* shorted FeCAP made of (001)-oriented Pca21 Hf0.5Zr0.5O2 and Mo(110) electrodes, 8 cation planes thick, ordered alloy, bcc Mo strained to fit the film, abrupt single-domain model, polarization counted from cubic fluorite, with 1/2 F added for each outermost cation at its top interface, at the bottom electrode: TASK on r2SCAN+rVV10 geometries (remark: the same calculation in r2SCAN+rVV10 missed its lab check; includes any change in the interface's bonding) change in the interfacial barrier EC − EF on ferroelectric switching (P away from minus toward the electrode) 0.02 eV
* polar Pca2_1 Hf0.5Zr0.5O2(001) slab between the Ti faces of two TiN(111) electrodes shorted together, 8 cation planes thick, ordered alloy, rock-salt TiN strained to fit the film, abrupt single-domain model, polarization counted from cubic fluorite, with 1/2 O removed for each outermost cation at its top interface, at the top electrode: TASK on r2SCAN+rVV10 geometries (remark: the same calculation in r2SCAN+rVV10 missed its lab check; includes any change in the interface's bonding) change in the interfacial barrier EC − EF on ferroelectric switching (P away from minus toward the electrode) 0.72 eV
* shorted FeCAP made of (001)-oriented Pca21 Hf0.5Zr0.5O2 and W(110) electrodes, 8 cation planes thick, ordered alloy, bcc W strained to fit the film, abrupt single-domain model, polarization counted from cubic fluorite, with 1/2 F added for each outermost cation at its top interface, at the bottom electrode: r2SCAN+rVV10 (remark: this method missed its lab check; includes any change in the interface's bonding) change in the interfacial barrier EC − EF on ferroelectric switching (P away from minus toward the electrode) -0.42 eV, effective interfacial screening length -0.030 Å
* short-circuited metal-insulator-metal stack (metal: Mo(110), insulator: wurtzite Al0.67Sc0.33N(0001)), 8 cation planes thick, ordered alloy with zigzag chains of the rarer cation, bcc Mo strained to fit the film, abrupt single-domain model, with Pt in place of the metal of the electrode's first plane at its top interface, at the top electrode: RPBE on r2SCAN+rVV10 geometries (remark: the same calculation in r2SCAN+rVV10 missed its lab check; an electrode reconstructed; includes any change in the interface's bonding) change in the interfacial barrier EC − EF on ferroelectric switching (P away from minus toward the electrode) 0.22 eV